When CeSbNSe2 [P4/nmm] is calculated with r2SCAN+rVV10, the magnetization M is 0.00 Bohr magnetons per atom.